Relaxed structures from a DFT study of a Ge vacancy near the interface of GeO2 on Ge(001)

They can include metastable forms and reference structures, such as a clean host or a free molecule. Learned potentials proposed many of the starting structures, and made any amorphous part.

A periodic cell (Ge247H12O126, charge -3, net moment 1 μB), relaxed in HSE06:
385
Lattice="11.3532 11.3532 0 -11.3532 11.3532 0 0.4811 -0.3806 28.5721" pbc="T T T"
H -7.047 9.314 0.073
H 4.314 9.314 0.075
O -6.352 16.192 0.146
O 4.994 16.201 0.146
O -5.563 11.909 0.567
O 5.806 11.901 0.564
O -2.79 8.242 0.818
O 3.149 14.186 0.846
O -2.78 19.593 0.814
O -8.204 14.187 0.854
H -0.209 5.439 1.032
H -0.212 16.797 1.034
Ge 2.012 7.431 1.316
Ge -1.602 9.477 1.337
Ge -4.167 12.717 1.329
Ge 7.196 12.709 1.333
Ge 2.008 18.78 1.306
Ge -1.595 20.825 1.351
Ge -7.511 9.174 1.508
Ge 3.849 9.174 1.51
Ge -9.393 13.011 1.467
Ge 1.965 13.005 1.459
Ge -7.09 15.389 1.541
Ge 4.263 15.385 1.537
Ge -1.179 15.727 1.55
Ge -1.177 4.375 1.556
Ge -3.91 7.121 1.68
Ge -3.907 18.476 1.676
Ge 0.177 8.393 2.687
Ge -8.319 11.178 2.736
Ge -2.765 11.198 2.669
Ge 3.035 11.175 2.737
Ge 8.591 11.19 2.679
Ge 0.177 19.735 2.694
Ge 0.163 2.753 2.777
Ge 2.923 5.638 2.78
Ge 0.161 14.1 2.765
Ge 5.893 14.128 2.848
Ge 2.919 16.989 2.772
Ge -5.636 8.364 2.876
Ge 5.721 8.36 2.88
Ge -5.463 14.134 2.852
Ge -2.632 16.945 3.046
Ge -2.628 5.596 3.05
Ge -1.294 12.615 4.106
Ge 10.058 12.614 4.108
Ge 1.528 4.199 4.22
Ge -9.851 9.875 4.171
Ge -4.18 9.866 4.189
Ge 1.506 9.876 4.176
Ge 7.169 9.864 4.197
Ge -6.883 12.608 4.187
Ge 4.475 12.6 4.187
Ge 1.529 15.544 4.21
Ge -4.11 4.156 4.331
Ge 4.379 6.915 4.301
Ge -1.151 7.039 4.297
Ge -4.118 15.519 4.336
Ge 4.381 18.262 4.291
Ge -1.166 18.39 4.3
Ge -2.651 2.687 5.625
Ge -8.404 8.423 5.602
Ge 2.937 8.416 5.618
Ge -2.693 8.461 5.591
Ge 0.091 11.253 5.616
Ge -2.657 14.043 5.619
Ge -8.35 14.084 5.562
Ge 3 14.072 5.556
Ge -2.717 19.8 5.608
Ge 0.095 22.607 5.615
Ge 0.191 5.586 5.725
Ge 5.832 11.242 5.697
Ge -5.512 11.257 5.684
Ge -5.565 16.897 5.738
Ge 0.182 16.931 5.709
Ge 5.801 16.897 5.725
Ge 1.546 1.34 6.99
Ge -4.084 7.012 7.028
Ge -6.963 9.819 7.039
Ge 1.557 12.673 6.993
Ge -1.262 4.13 7.061
Ge 1.59 7.006 7.126
Ge 7.209 7.033 7.066
Ge -1.295 9.836 7.069
Ge 4.376 9.812 7.058
Ge 10.04 9.843 7.057
Ge -4.079 12.667 7.079
Ge 7.275 12.655 7.075
Ge 4.385 15.449 7.077
Ge -6.991 15.472 7.1
Ge -1.271 15.494 7.055
Ge 1.593 18.355 7.09
Ge -2.666 5.598 8.445
Ge 2.941 11.235 8.443
Ge -8.386 11.271 8.411
Ge -2.718 16.937 8.435
Ge 0.181 2.743 8.485
Ge -5.507 8.418 8.454
Ge 0.115 8.409 8.503
Ge 5.745 8.386 8.538
Ge 8.655 11.236 8.521
Ge -2.683 11.255 8.51
Ge -5.527 14.074 8.477
Ge 0.165 14.084 8.456
Ge 5.836 14.061 8.483
Ge 3.001 16.913 8.498
Ge 0.123 19.763 8.462
Ge 2.972 5.55 8.552
Ge -4.085 4.17 9.837
Ge -9.781 9.838 9.834
Ge -1.244 1.312 9.886
Ge -1.202 6.893 9.94
Ge -6.902 6.984 9.882
Ge -4.101 9.818 9.913
Ge 1.599 9.781 9.907
Ge 7.2 9.819 9.913
Ge 4.382 12.636 9.856
Ge -6.98 12.667 9.866
Ge -1.243 12.685 9.898
Ge 1.572 15.488 9.905
Ge -4.142 15.554 9.867
Ge -1.306 18.338 9.874
Ge 1.49 4.196 9.982
Ge 4.277 7.025 10.036
Ge -2.684 14.151 11.245
Ge 0.191 -0.123 11.288
Ge -2.638 2.796 11.259
Ge 3.009 2.759 11.312
Ge 5.766 5.549 11.326
Ge -5.492 5.553 11.295
Ge -8.338 8.441 11.253
Ge -2.632 8.392 11.284
Ge 8.63 8.389 11.324
Ge -5.576 11.245 11.273
Ge 0.173 11.221 11.265
Ge 5.736 11.212 11.315
Ge 3.013 14.061 11.318
Ge 0.125 16.921 11.282
Ge 0.418 5.83 11.545
Ge 2.64 8.253 11.602
Ge -1.163 4.214 12.636
Ge -4.159 12.743 12.581
Ge 7.194 12.745 12.555
Ge 1.586 18.36 12.622
Ge 1.63 1.269 12.711
Ge -4.08 6.975 12.696
Ge 7.179 6.971 12.734
Ge -1.136 9.748 12.715
Ge 4.294 9.776 12.734
Ge 10.119 9.81 12.683
Ge 1.626 12.583 12.714
Ge -1.27 15.515 12.737
Ge 4.435 15.504 12.727
Ge 4.325 4.22 12.819
Ge -6.968 9.839 12.756
Ge 0.607 8.224 13.798
Ge -2.694 11.295 13.838
Ge 2.692 5.84 13.853
Ge 8.619 11.332 13.89
Ge 0.227 2.721 14.061
Ge -2.613 5.591 14.089
Ge -5.55 8.366 14.111
Ge 0.219 14.037 14.057
Ge -5.533 14.085 14.121
Ge 5.879 14.086 14.141
Ge -2.711 16.95 14.145
Ge 2.969 16.96 14.07
Ge 0.227 19.731 14.113
Ge 5.718 8.366 14.165
Ge -8.356 11.242 14.264
Ge 3.024 11.235 14.279
Ge -0.992 6.971 15.322
Ge -4.002 9.841 15.276
Ge 7.286 9.864 15.287
Ge -1.282 12.593 15.338
Ge 10.079 12.633 15.345
Ge 1.689 4.172 15.406
Ge -4.053 4.199 15.525
Ge 1.62 15.476 15.466
Ge -1.2 18.317 15.528
Ge 4.191 6.943 15.559
Ge 1.584 9.707 15.626
Ge -6.827 12.62 15.644
Ge 4.536 12.634 15.636
Ge -4.113 15.505 15.557
Ge 4.285 18.388 15.585
Ge 1.553 21.127 15.701
Ge -2.077 8.896 16.419
Ge 9.156 8.958 16.53
Ge -0.399 10.745 16.632
Ge 10.885 10.783 16.688
Ge -2.372 2.925 16.766
Ge 0.027 5.275 16.787
Ge -2.398 14.228 16.757
Ge 5.649 16.811 16.839
Ge 3.322 3.056 16.888
Ge 5.613 5.461 16.859
Ge -5.3 11.113 16.857
Ge 6.038 11.145 16.896
Ge 3.342 14.402 16.888
Ge -0.015 16.621 16.853
Ge 2.977 8.38 17.24
O -1.245 4.152 17.311
O -1.241 15.433 17.301
Ge 2.954 19.745 17.252
O 4.509 4.226 17.523
O 4.497 15.619 17.488
H -4.419 11.945 17.791
H 6.94 11.985 17.802
O -2.818 8.601 18.025
H 0.606 5.739 18.107
O -4.973 6.395 18.163
O 6.407 6.378 18.18
O 8.439 8.799 18.158
H 0.583 17.005 18.188
Ge -6.633 9.717 18.348
O -0.419 11.472 18.276
O 10.845 11.489 18.335
O -2.86 13.499 18.318
O 8.499 13.543 18.316
O 2.545 2.468 18.382
Ge 4.709 9.71 18.358
O 2.543 13.839 18.37
O 2.151 7.46 18.608
O 2.12 18.764 18.563
O -7.364 11.061 19.248
O 3.976 11.055 19.259
O -0.655 18.822 19.347
O -0.609 7.44 19.435
Ge -2.109 8.341 19.58
O -5.812 8.73 19.584
O 5.542 8.726 19.596
O -4.603 15.218 19.56
O 6.755 15.252 19.56
Ge -2.134 19.734 19.647
Ge -4.97 7.211 19.699
Ge 6.381 7.206 19.711
O 1.131 21.048 19.663
Ge 1.02 7.979 19.834
O 1.122 9.716 19.803
Ge -0.264 10.774 19.847
Ge -3.091 14.354 19.804
Ge 8.264 14.38 19.81
Ge 0.983 19.318 19.776
Ge 11.116 10.76 19.878
Ge 2.637 2.96 20.04
Ge 2.622 14.312 20.036
O -1.718 4.011 20.223
O -1.718 15.348 20.188
O 3.857 4.175 20.3
O -1.678 9.858 20.349
O 3.861 15.508 20.29
O -3.373 7.471 20.392
O 7.977 7.462 20.429
O 1.137 3.719 20.477
O 9.75 9.83 20.481
O 1.136 15.1 20.465
Ge -5.83 15.758 20.697
Ge 5.519 15.773 20.694
O -5.69 6.141 20.903
O 5.681 6.124 20.918
Ge -7.345 11.572 20.894
Ge 3.979 11.574 20.9
O 0.106 12.069 20.924
O 0.239 0.656 20.96
O 2.877 12.91 21.038
O -8.41 12.931 21.057
O -3.298 13.257 21.146
O 8.028 13.263 21.131
Ge -0.373 3.86 21.315
Ge -0.383 15.23 21.294
O -5.725 12.026 21.358
O 5.59 12.063 21.358
O 1.31 7.506 21.497
O 1.25 18.91 21.456
O -7.822 10.236 21.901
O 3.52 10.242 21.918
Ge -4.76 13.266 22.097
Ge 6.574 13.286 22.094
O -0.434 16.745 22.112
O -0.404 5.343 22.186
O -5.459 14.866 22.158
O 5.892 14.894 22.161
O -0.659 2.664 22.545
Ge -0.035 1.046 22.63
O -5.661 8.406 22.587
O 5.683 8.401 22.586
Ge -0.109 12.422 22.611
O -0.645 14.074 22.566
Ge 0.458 6.699 22.794
Ge 0.438 18.072 22.766
Ge -6.912 9.501 23.18
Ge 4.44 9.502 23.187
O -1.259 11.303 23.237
O 10.197 11.251 23.254
O -0.889 7.525 23.606
O 3.393 14.198 23.626
O -0.894 18.886 23.609
O 1.37 1.006 23.662
O 3.414 2.927 23.66
O -3.641 6.419 23.703
O 1.289 12.332 23.658
O -4.36 12.888 23.736
O 6.976 12.909 23.732
O -3.644 17.766 23.694
Ge -5.231 7.168 23.767
Ge 6.123 7.166 23.765
O 1.72 6.269 23.93
O 1.723 17.622 23.864
O 4.679 6.147 23.988
H 3.895 14.916 24.022
O 4.678 17.498 23.962
H 3.921 3.636 24.065
O -8.099 8.626 24.115
O 3.259 8.631 24.129
O -6.291 10.812 24.15
O 5.067 10.813 24.153
Ge 3.195 18.293 24.549
Ge 2.116 2.269 24.605
Ge -2.108 6.719 24.599
Ge 3.201 6.949 24.579
O -3.408 10.381 24.625
O 7.955 10.401 24.566
Ge -4.772 11.469 24.646
Ge 6.587 11.478 24.633
Ge 2.087 13.575 24.586
Ge -2.111 18.058 24.59
O 0.937 3.513 24.89
Ge -1.8 11.069 24.884
Ge 9.559 11.077 24.873
O 0.981 14.875 24.913
O -1.316 16.585 25.1
O -1.33 5.254 25.151
O -5.314 8.213 25.175
O 6.061 8.219 25.169
O -0.864 9.791 25.587
O 10.404 9.789 25.664
H -1.803 12.342 25.707
H 9.544 12.375 25.656
Ge -0.127 4.31 25.998
O -2.623 7.64 26.007
O 2.78 12.847 26.009
O -8.547 12.915 26.042
Ge -0.128 15.657 25.988
O -2.622 18.946 26.018
O 3.09 6.724 26.308
O -4.93 12.025 26.293
O 6.454 12.018 26.288
O 3.079 18.041 26.273
O -9.701 10.28 26.445
Ge -4.258 8.005 26.53
Ge 7.102 7.994 26.531
O 1.703 10.18 26.507
O -0.985 3.023 26.823
O -0.991 14.372 26.811
O 0.468 7.732 26.941
Ge 0.177 9.442 26.914
O 0.51 19.125 26.905
Ge 0.182 20.827 26.921
Ge -8.698 11.539 27.084
Ge 2.665 11.497 27.087
O 0.874 5.106 27.196
O 0.83 16.486 27.197
O -4.938 6.599 27.288
O 6.399 6.603 27.296
O -7.162 10.778 27.429
O 4.218 10.777 27.427
Ge 1.742 17.984 27.433
Ge 1.742 6.626 27.451
O 6.913 9.447 27.477
O -4.467 9.451 27.483
Ge -5.425 10.933 27.549
Ge 5.953 10.928 27.543
O -3.259 4.331 27.697
O -3.253 15.7 27.684
Ge -2.004 3.228 28.245
Ge -2.008 14.586 28.235
O -0.54 9.907 28.438
Ge -4.412 5.413 28.465
O -9.555 12.014 28.522
O 1.807 12.001 28.515
Ge -4.414 16.768 28.463
O -0.481 21.257 28.478
O -2.754 13.02 28.556
O 8.616 13.009 28.565

A periodic cell (Ge247H12O126, charge -4), relaxed in HSE06:
385
Lattice="11.3532 11.3532 0 -11.3532 11.3532 0 0.4811 -0.3806 28.5721" pbc="T T T"
H -7.02 9.315 0.07
H 4.322 9.313 0.075
O -6.342 16.188 0.142
O 5.012 16.193 0.143
O -5.546 11.905 0.562
O 5.81 11.901 0.564
O -2.775 8.243 0.816
O -8.194 14.184 0.849
O 3.162 14.183 0.846
O -2.774 19.592 0.811
H -0.201 5.437 1.029
H -0.199 16.792 1.026
Ge 2.023 7.43 1.316
Ge -1.587 9.476 1.347
Ge -4.152 12.714 1.328
Ge 7.203 12.713 1.329
Ge 2.028 18.783 1.3
Ge -1.588 20.827 1.342
Ge -7.492 9.174 1.503
Ge 3.859 9.175 1.511
Ge -9.381 13.008 1.469
Ge 1.976 13.007 1.466
Ge -7.08 15.385 1.539
Ge 4.276 15.385 1.537
Ge -1.166 4.372 1.555
Ge -1.165 15.726 1.551
Ge -3.896 7.123 1.682
Ge -3.897 18.476 1.68
Ge 0.19 8.389 2.693
Ge -8.302 11.175 2.735
Ge -2.752 11.197 2.674
Ge 3.046 11.175 2.74
Ge 8.602 11.194 2.672
Ge 0.195 19.738 2.679
Ge 0.174 2.75 2.777
Ge 2.935 5.635 2.779
Ge -5.449 14.131 2.849
Ge 0.174 14.102 2.772
Ge 5.905 14.13 2.849
Ge 2.932 16.99 2.769
Ge -5.621 8.364 2.878
Ge 5.732 8.361 2.881
Ge -2.616 16.945 3.046
Ge -2.615 5.595 3.05
Ge -1.281 12.613 4.109
Ge 10.068 12.615 4.109
Ge 1.539 4.197 4.22
Ge -9.838 9.876 4.168
Ge -4.167 9.864 4.194
Ge 1.519 9.873 4.18
Ge 7.184 9.867 4.193
Ge -6.868 12.605 4.186
Ge 4.489 12.601 4.187
Ge 1.545 15.546 4.212
Ge -4.098 4.157 4.333
Ge 4.391 6.914 4.301
Ge -1.138 7.035 4.301
Ge -4.102 15.516 4.334
Ge 4.394 18.261 4.292
Ge -1.139 18.392 4.288
Ge -2.638 2.69 5.628
Ge -8.393 8.423 5.601
Ge 2.952 8.414 5.622
Ge -2.679 8.458 5.596
Ge 0.104 11.251 5.62
Ge -2.645 14.039 5.622
Ge -8.334 14.081 5.559
Ge 3.013 14.07 5.557
Ge -2.685 19.804 5.589
Ge 0.11 22.611 5.615
Ge 0.205 5.585 5.729
Ge 5.846 11.245 5.695
Ge -5.499 11.255 5.688
Ge -5.546 16.895 5.733
Ge 0.196 16.929 5.71
Ge 5.815 16.899 5.73
Ge 1.555 1.349 6.992
Ge -4.071 7.012 7.035
Ge -6.954 9.819 7.042
Ge 1.576 12.666 6.996
Ge -4.1 18.385 7.035
Ge -1.25 4.135 7.066
Ge 1.605 7.002 7.131
Ge -1.279 9.831 7.074
Ge 4.396 9.813 7.056
Ge 10.054 9.849 7.057
Ge -4.066 12.663 7.085
Ge 7.287 12.659 7.077
Ge 4.398 15.447 7.079
Ge -6.977 15.47 7.093
Ge -1.253 15.485 7.058
Ge 1.605 18.355 7.093
Ge 2.945 11.218 8.45
Ge -8.378 11.276 8.41
Ge -2.701 16.931 8.427
Ge 0.204 2.764 8.494
Ge -2.651 5.604 8.458
Ge 3.008 5.559 8.55
Ge -5.499 8.418 8.46
Ge 0.136 8.412 8.51
Ge 5.803 8.383 8.492
Ge -2.672 11.246 8.516
Ge 8.673 11.248 8.526
Ge -5.514 14.073 8.476
Ge 0.176 14.064 8.462
Ge 5.845 14.059 8.49
Ge 3.009 16.908 8.501
Ge 0.134 19.765 8.463
Ge -4.077 4.173 9.842
Ge -9.774 9.845 9.835
Ge -1.231 1.334 9.89
Ge -6.895 6.981 9.887
Ge 1.651 9.733 9.929
Ge -4.096 9.816 9.924
Ge 7.213 9.825 9.904
Ge -1.217 12.65 9.916
Ge 4.391 12.625 9.853
Ge -6.978 12.675 9.867
Ge -4.119 15.545 9.865
Ge 1.58 15.476 9.907
Ge -1.295 18.334 9.872
Ge 1.503 4.233 9.992
Ge -1.189 6.907 9.953
Ge 4.346 7.057 9.979
Ge -2.669 14.133 11.238
Ge 0.197 -0.11 11.288
Ge -2.627 2.814 11.276
Ge 3.015 2.778 11.309
Ge -5.488 5.55 11.304
Ge 5.778 5.549 11.298
Ge -8.334 8.442 11.254
Ge -2.628 8.396 11.303
Ge 8.636 8.388 11.315
Ge 0.19 11.159 11.281
Ge 5.734 11.197 11.321
Ge -5.574 11.252 11.274
Ge 3.015 14.041 11.32
Ge 0.132 16.912 11.281
Ge 0.447 5.884 11.577
Ge 2.665 8.098 11.573
Ge 7.196 12.741 12.544
Ge -4.166 12.757 12.583
Ge 1.591 18.355 12.621
Ge 1.629 1.292 12.71
Ge -1.158 4.25 12.65
Ge -4.079 6.973 12.711
Ge 7.182 6.967 12.721
Ge 4.267 9.729 12.689
Ge 10.124 9.811 12.673
Ge 1.624 12.555 12.714
Ge -1.265 15.502 12.736
Ge 4.434 15.491 12.726
Ge 4.317 4.253 12.814
Ge -1.135 9.719 12.772
Ge -6.967 9.845 12.757
Ge 2.668 5.898 13.821
Ge 0.543 8.105 13.85
Ge -2.705 11.3 13.826
Ge 8.621 11.33 13.881
Ge 0.225 2.743 14.066
Ge -2.626 5.594 14.129
Ge -5.553 8.372 14.118
Ge 5.718 8.37 14.144
Ge 0.216 14.014 14.057
Ge -5.546 14.107 14.105
Ge 5.866 14.061 14.139
Ge -2.709 16.948 14.134
Ge 2.969 16.949 14.071
Ge 0.229 19.731 14.104
Ge 2.999 11.176 14.269
Ge -8.36 11.255 14.255
Ge -4.013 9.86 15.28
Ge 7.284 9.859 15.272
Ge -1.294 12.581 15.346
Ge 10.082 12.629 15.334
Ge 1.668 4.225 15.4
Ge -1.072 6.989 15.434
Ge -4.071 4.176 15.526
Ge 4.183 6.962 15.544
Ge -4.12 15.513 15.549
Ge 1.615 15.462 15.461
Ge -1.198 18.315 15.517
Ge 1.515 9.674 15.624
Ge -6.844 12.643 15.636
Ge 4.509 12.602 15.616
Ge 4.284 18.381 15.587
Ge 1.553 21.131 15.689
Ge -2.137 8.913 16.491
Ge 9.153 8.955 16.519
Ge -0.431 10.738 16.669
Ge 10.884 10.777 16.678
Ge -2.403 14.236 16.746
Ge -2.387 2.898 16.765
Ge -0.009 5.268 16.825
Ge 5.599 5.471 16.842
Ge -0.017 16.619 16.843
Ge 5.646 16.798 16.844
Ge 3.3 3.086 16.872
Ge -5.32 11.132 16.85
Ge 6.024 11.132 16.881
Ge 3.337 14.386 16.882
Ge 2.946 8.387 17.224
Ge 2.95 19.747 17.242
O -1.244 4.094 17.334
O -1.255 15.446 17.303
O 4.503 4.236 17.52
O 4.486 15.608 17.488
H -4.445 11.961 17.792
H 6.915 11.972 17.795
O -2.906 8.751 18.113
O 8.433 8.797 18.147
H 0.589 5.674 18.159
O -4.965 6.38 18.171
O 6.396 6.384 18.169
H 0.585 17.007 18.177
Ge -6.639 9.718 18.339
Ge 4.688 9.704 18.343
O -0.498 11.485 18.314
O 10.845 11.482 18.329
O -2.876 13.511 18.309
O 8.48 13.512 18.318
O 2.53 2.484 18.369
O 2.535 13.834 18.372
O 2.126 7.449 18.59
O 2.107 18.781 18.562
O -7.38 11.054 19.248
O 3.977 11.061 19.253
O -0.653 7.479 19.388
O -0.664 18.831 19.354
Ge -2.143 8.387 19.62
O -5.84 8.717 19.582
O 5.527 8.73 19.59
O -4.607 15.233 19.561
O 6.744 15.231 19.56
Ge -2.148 19.738 19.64
Ge -4.977 7.21 19.7
Ge 6.367 7.211 19.698
O 1.119 21.06 19.706
Ge 0.986 7.986 19.796
O 1.113 9.722 19.757
Ge -3.099 14.359 19.796
Ge 8.255 14.361 19.804
Ge 0.974 19.327 19.779
Ge -0.271 10.779 19.87
Ge 11.095 10.766 19.88
Ge 2.622 2.963 20.028
Ge 2.623 14.312 20.034
O -1.731 4 20.215
O -1.72 15.342 20.192
O 3.848 4.168 20.304
O 3.855 15.516 20.288
O -3.389 7.474 20.416
O 7.963 7.465 20.421
O -1.654 9.855 20.448
O 1.131 3.73 20.483
O 9.726 9.836 20.477
O 1.135 15.092 20.476
Ge -5.84 15.766 20.69
Ge 5.515 15.766 20.694
O -5.688 6.134 20.908
O 5.663 6.133 20.909
Ge -7.364 11.575 20.888
Ge 3.984 11.571 20.894
O 0.154 12.058 20.949
O 0.188 0.68 20.958
O -8.443 12.925 21.041
O 2.902 12.921 21.046
O -3.314 13.26 21.137
O 8.031 13.257 21.139
Ge -0.386 3.869 21.307
Ge -0.386 15.22 21.298
O -5.747 12.04 21.355
O 5.597 12.043 21.368
O 1.268 7.529 21.467
O 1.252 18.891 21.452
O -7.833 10.245 21.907
O 3.515 10.244 21.916
Ge -4.775 13.276 22.089
Ge 6.574 13.276 22.096
O -0.44 16.73 22.125
O -0.432 5.366 22.155
O -5.466 14.879 22.155
O 5.885 14.882 22.159
Ge -0.07 1.063 22.631
O -0.657 2.694 22.561
O -5.665 8.411 22.582
O 5.683 8.408 22.587
Ge -0.084 12.422 22.627
O -0.652 14.063 22.569
Ge 0.441 6.713 22.771
Ge 0.434 18.065 22.762
Ge -6.916 9.504 23.177
Ge 4.435 9.504 23.184
O -1.226 11.296 23.255
O 10.143 11.287 23.254
O 3.411 2.884 23.647
O -0.897 7.533 23.604
O 3.405 14.23 23.639
O -0.9 18.884 23.599
O 1.33 0.998 23.674
O -3.646 6.415 23.694
O 1.317 12.348 23.669
O -4.373 12.896 23.729
O 6.976 12.903 23.736
O -3.649 17.766 23.695
Ge -5.234 7.167 23.756
Ge 6.116 7.165 23.761
O 1.713 6.274 23.893
O 1.717 17.624 23.867
H 3.905 3.613 24.032
O 4.67 6.145 23.969
H 3.914 14.943 24.036
O 4.673 17.498 23.953
O -8.101 8.627 24.11
O 3.253 8.63 24.123
O -6.293 10.81 24.153
O 5.06 10.81 24.158
Ge 3.192 18.293 24.543
Ge 2.106 2.254 24.602
Ge -2.112 6.714 24.589
Ge 3.19 6.944 24.56
O -3.409 10.389 24.605
O 7.947 10.392 24.593
Ge -4.774 11.475 24.638
Ge 6.58 11.475 24.64
Ge 2.103 13.598 24.596
Ge -2.114 18.064 24.587
O 0.966 3.532 24.899
Ge -1.803 11.074 24.89
Ge 9.552 11.073 24.885
O 0.973 14.884 24.902
O -1.326 5.247 25.126
O -1.32 16.596 25.113
O -5.313 8.206 25.169
O 6.046 8.208 25.172
O -0.9 9.788 25.62
O 10.446 9.785 25.621
H -1.816 12.35 25.707
H 9.539 12.351 25.699
Ge -0.126 4.314 25.992
O -2.626 7.621 26.004
O -8.56 12.896 26.037
O 2.797 12.885 26.027
Ge -0.126 15.663 25.988
O -2.624 18.967 26.006
O 3.085 6.703 26.286
O -4.921 12.029 26.287
O 6.441 12.022 26.291
O 3.082 18.044 26.267
Ge -4.258 8 26.525
Ge 7.098 7.995 26.528
O -9.677 10.246 26.465
O 1.68 10.238 26.471
O -0.982 3.024 26.812
O -0.984 14.374 26.809
O 0.497 7.756 26.925
Ge 0.184 9.461 26.918
O 0.502 19.111 26.911
Ge 0.185 20.816 26.913
Ge -8.692 11.526 27.089
Ge 2.665 11.521 27.087
O 0.852 5.125 27.198
O 0.845 16.481 27.195
O -4.942 6.604 27.297
O 6.411 6.598 27.295
Ge 1.748 6.631 27.447
O -7.149 10.78 27.427
O 4.209 10.778 27.427
Ge 1.75 17.983 27.434
O 6.905 9.448 27.472
O -4.452 9.454 27.467
Ge -5.412 10.935 27.544
Ge 5.945 10.929 27.547
O -3.242 4.346 27.69
O -3.242 15.698 27.688
Ge -1.996 3.232 28.241
Ge -1.996 14.584 28.239
Ge -4.402 5.416 28.468
O -0.509 9.911 28.456
O -9.547 12.007 28.525
O 1.81 12.009 28.521
Ge -4.403 16.765 28.468
O -0.506 21.26 28.453
O -2.74 13.016 28.553
O 8.611 13.017 28.552
